At the RPBE//r2SCAN+rVV10 level, the reaction Sn* + 4 F* + H(Me2amd)(g) → Sn vacancy + SnF3(Me2amd)(g) + HF(g) (Me2amd = N,N'-dimethylacetamidinate) at a top Sn atom (originally bonded to 5 O and 1 F) on fluorinated rutile SnO₂(110) surface with F coverage of 9.3 nm⁻² (1.29 nm^2 surface supercell) (remark: r2SCAN+rVV10 missed its lab check on which materials etch; sensitive to the slab's thickness) shows an energy of the overall reaction per atom removed of 2.27 eV.